Calculated properties

## α-aluminum(III) oxide, point defect Ptᵢ, defect charge -1, electron spin 1/2, point symmetry ~C1
DFT-HSE06 results
remark: this charge is never the stable one
net spin on all the Al atoms: 0.21 electrons
net spin on all the O atoms: 0.57 electrons
net spin on all the Pt atoms: 0.22 electrons